Calculations on one In atom on free-standing graphene with a single C vacancy, at 4% biaxial tension with r²SCAN+rVV10 (remark: this method missed its lab check) yield a binding energy at the most stable site, relative to the free atom (positive = bound) of 3.06 eV, an energy at the top of the pass-through barrier, relative to the atom far from the sheet of -1.68 eV, a formation energy at the most stable site, referenced to bulk In of -0.42 eV, an energy change on moving one In atom from the bulk to the transition state for crossing the sheet of 0.96 eV, an energy at the most stable site relative to an adatom on the pristine sheet of -1.76 eV and an energy of the penetration transition state referenced to the adatom on the pristine sheet of -0.38 eV.

With r2SCAN meta-GGA, we obtain for a pair of C atoms occupying interstitial sites in cubic Ru-Al compound RuAl [Pm-3m, No. 221] (CsCl type structure, 108-site supercell, 3.06 Å apart, sharing 2 host neighbours, each C beside 2 Al and 4 Ru) (remark: not checked against measurements) a binding energy (positive for attraction) of -0.213 eV.

With r2SCAN meta-GGA, we obtain for the As_Si–O_Ni pair with O off-center in orthorhombic nickel silicide NiSi [Pnma, No. 62] (MnP type structure, 96-site supercell, 4.28 Å apart, on lattice sites 3.93 Å apart, sharing no host neighbours, O beside 3 Si) (remark: not checked against measurements; may include binding to the vacancy beside O) a binding energy (positive for attraction) of 0.019 eV.

With RPBE on rescaled r²SCAN geometries, we obtain for the Si-F complex (substitutional Si and off-center substitutional F on two Ru sites) in hexagonal Ru [P6₃/mmc, No. 194] (96-site supercell, 3.23 Å apart, on lattice sites 2.65 Å apart, sharing no host neighbours, F beside 3 Ru) (remark: the same calculation in r2SCAN missed its lab check on indium's pairs in Cu and Ag; may include binding to the vacancy beside F; the interaction reaches far, so further shells and periodic images may matter) a binding energy (positive for attraction) of 0.307 eV.

Calculations on the F-O pair (both atoms off-center substitutionals on Ir sites) in cubic Ir [Fm-3m, No. 225] (108-site supercell, 4.32 Å apart, on lattice sites 4.72 Å apart, sharing no host neighbours, F beside 3 Ir, O beside 3 Ir) with RPBE on rescaled r²SCAN geometries (remark: the same calculation in r2SCAN missed its lab check on indium's pairs in Cu and Ag; may include binding to the vacancies beside the guests; the interaction reaches far, so further shells and periodic images may matter) yield a binding energy (positive for attraction) of 0.135 eV.

Calculations on the Zr-Cl pair (Zr on Cu's site and Cl on Cu's site) in Cu [Fm-3m] (108-site supercell) with PBEsol on rescaled r²SCAN geometries (remark: the same calculation in r2SCAN missed its lab check on indium's pairs in Cu and Ag) yield a binding energy (most stable structure identified, positive for attraction and negative for repulsion) of 0.336 eV.

Calculations on a pair of substitutional silicon (replacing molybdenum) and interstitial carbon atoms in cubic Mo [Im-3m, No. 229] (108-site supercell, 3.54 Å apart, sharing 2 host neighbours, C beside 6 Mo) with r2SCAN meta-GGA (remark: not checked against measurements; the interaction reaches far, so further shells and periodic images may matter) yield a binding energy (positive for attraction) of 0.097 eV.

Calculations on one Cs atom on a free-standing octahedral (1T) HfS₂ monolayer missing one S atom from the upper face and a nearest S atom from the lower face with HSE06+rVV10 on r²SCAN+rVV10 geometries (remark: the same calculation in r2SCAN+rVV10 missed its lab check) yield a binding energy at the most stable site, relative to the free atom (positive = bound) of 2.85 eV, an energy at the top of the pass-through barrier, relative to the atom far from the sheet of 0.88 eV, an energy at the most stable site relative to an adatom on the pristine sheet of 0.04 eV and an energy of the penetration transition state referenced to the adatom on the pristine sheet of 3.77 eV.

Calculations on one Ta atom on free-standing pristine monolayer 1H-MoS₂, at 2% biaxial tension with RPBE on r²SCAN+rVV10 geometries (remark: the same calculation in r2SCAN+rVV10 missed its lab check; a lower state that displaces an atom of the sheet isn't counted) yield a binding energy at the most stable site, relative to the free atom (positive = bound) of 3.65 eV.

Calculations on one In atom on free-standing monolayer 1H-MoS2 with two S vacancies, one in each face and as close as they can be, at 2% biaxial tension with HSE06+rVV10 on r²SCAN+rVV10 geometries (remark: the same calculation in r2SCAN+rVV10 missed its lab check) yield a binding energy at the most stable site, relative to the free atom (positive = bound) of 2.94 eV, an energy at the top of the pass-through barrier, relative to the atom far from the sheet of -0.60 eV, an energy at the most stable site relative to an adatom on the pristine sheet of -1.10 eV and an energy of the penetration transition state referenced to the adatom on the pristine sheet of 1.24 eV.

With rev-vdW-DF2 on r²SCAN+rVV10 geometries, we obtain for the system of one O atom and a single unsupported 1H-WSe₂ sheet without defects (remark: barely checked against measurements; a lower site may be missing) a binding energy at the most stable site (relative to the free atom, positive if bound) of 3.51 eV and a deepest-site energy with respect to half an O₂ molecule of -0.45 eV.

Calculations on one P atom on free-standing pristine monolayer 1H-MoS2 with RPBE-D3(0) on r²SCAN+rVV10 geometries (remark: barely checked against measurements; a lower state that displaces an atom of the sheet isn't counted) yield a binding energy at the most stable site (relative to the free atom, positive if bound) of 0.87 eV.

Calculations on one Sc atom on free-standing monolayer 1H-WS2 with a vacancy of one W and all its six S neighbours with RPBE on r²SCAN+rVV10 geometries (remark: the same calculation in r2SCAN+rVV10 missed its lab check; the empty opening is metastable) yield a binding energy at the most stable site, relative to the free atom (positive = bound) of 6.97 eV, an energy at the top of the pass-through barrier, relative to the atom far from the sheet of -6.65 eV, an energy at the most stable site relative to an adatom on the pristine sheet of -5.79 eV and an energy of the penetration transition state referenced to the adatom on the pristine sheet of -5.47 eV.

With rev-vdW-DF2 on r²SCAN+rVV10 geometries, we obtain for one C atom on free-standing monolayer h-BN with a four-atom hole (one N and its three neighbours) whose 6 rim atoms are replaced by O (remark: barely checked against measurements; the atom pulls one of the sheet's from its place) a binding energy at the most stable site (relative to the free atom, positive if bound) of 3.89 eV and an energy relative to an adatom on the pristine sheet, at its deepest site of -2.75 eV.

Calculations on one Cl atom on free-standing graphene with a divacancy whose 4 rim atoms are replaced by N and O in turn with r²SCAN+rVV10 (remark: barely checked against measurements) yield a binding energy at the most stable site (relative to the free atom, positive if bound) of 1.42 eV, a deepest-site energy with respect to half a Cl₂ molecule of -0.13 eV and an energy relative to an adatom on the pristine sheet, at its deepest site of -0.54 eV.

Calculations on Sn adatom on a free-standing 1H-MoTe₂ monolayer containing a single top-layer Te vacancy with HSE06+rVV10 on r²SCAN+rVV10 geometries (remark: the same calculation in r2SCAN+rVV10 missed its lab check) yield a binding energy at the most stable site, relative to the free atom (positive = bound) of 4.32 eV, an energy at the top of the pass-through barrier, relative to the atom far from the sheet of 0.02 eV, an energy at the most stable site relative to an adatom on the pristine sheet of -3.09 eV and an energy of the penetration transition state referenced to the adatom on the pristine sheet of 1.25 eV.

Calculations on one Sn atom on free-standing monolayer 1H-WS2 with a vacancy of one W and all its six S neighbours with RPBE on r²SCAN+rVV10 geometries (remark: the same calculation in r2SCAN+rVV10 missed its lab check; the empty opening is metastable) yield a binding energy at the most stable site, relative to the free atom (positive = bound) of 6.88 eV and an energy at the most stable site relative to an adatom on the pristine sheet of -6.41 eV.

With RPBE on r²SCAN+rVV10 geometries, we obtain for individual Sr atom on a free-standing 1H-WS₂ membrane with a defect cut from its upper face by removing one W and three S atoms bonded to it (remark: the same calculation in r2SCAN+rVV10 missed its lab check) a binding energy at the most stable site, relative to the free atom (positive = bound) of 3.16 eV, an energy at the top of the pass-through barrier, relative to the atom far from the sheet of -1.11 eV, an energy at the most stable site relative to an adatom on the pristine sheet of -2.93 eV and an energy of the penetration transition state referenced to the adatom on the pristine sheet of -0.88 eV.

Calculations on the Mn-F pair (Mn on Co's site and F off-centre on a vacant Co site) in Co [Fm-3m] (108-site supercell, 2.94 Å apart, on lattice sites 2.48 Å apart, sharing no host neighbours, F beside 4 Co) with PBEsol on rescaled r²SCAN geometries (remark: the same calculation in r2SCAN missed its lab check on indium's pairs in Cu and Ag; may include binding to the vacancy beside F) yield a binding energy (positive for attraction) of 0.032 eV.

Calculations on a pair of substitutional manganese (replacing aluminum) and interstitial hydrogen atoms in cubic Al [Fm-3m, No. 225] (108-site supercell) with RPBE on rescaled r²SCAN geometries (remark: not checked against measurements; the functionals find different magnetic states; may not be converged with the k-mesh) yield a binding energy (most stable structure identified, positive for attraction and negative for repulsion) of 0.121 eV.

With RPBE on r²SCAN+rVV10 geometries, we obtain for Sn adatom on free-standing O-doped 1H-MoSe₂ monolayer (one upper-face Se replaced by O) (remark: the same calculation in r2SCAN+rVV10 missed its lab check) a binding energy at the most stable site, relative to the free atom (positive = bound) of 0.67 eV, an energy at the top of the pass-through barrier, relative to the atom far from the sheet of 3.88 eV, an energy at the most stable site relative to an adatom on the pristine sheet of -0.09 eV and an energy of the penetration transition state referenced to the adatom on the pristine sheet of 4.46 eV.

With rev-vdW-DF2 on r²SCAN+rVV10 geometries, we obtain for one O atom on free-standing graphene with a divacancy (remark: barely checked against measurements) a binding energy at the most stable site (relative to the free atom, positive if bound) of 7.18 eV, a deepest-site energy with respect to half an O₂ molecule of -4.12 eV and an energy relative to an adatom on the pristine sheet, at its deepest site of -5.00 eV.

Calculations on one V atom on free-standing pristine monolayer 1T-SnS2 with HSE06+rVV10 on r²SCAN+rVV10 geometries (remark: the same calculation in r2SCAN+rVV10 missed its lab check; may not be converged; a lower state that displaces an atom of the sheet isn't counted) yield a binding energy at the most stable site, relative to the free atom (positive = bound) of 4.05 eV.

With r²SCAN+rVV10, we obtain for one P atom on free-standing pristine monolayer 1H-WS2 (remark: barely checked against measurements; a lower state that displaces an atom of the sheet isn't counted) a binding energy at the most stable site (relative to the free atom, positive if bound) of 0.58 eV.